MS-B86bl run on CaYZn₁₀ (Pmmm) finished: near-Fermi-level density of states (DOS, window half-width ≈ 0.4 eV) = 0.309 states/eV per atom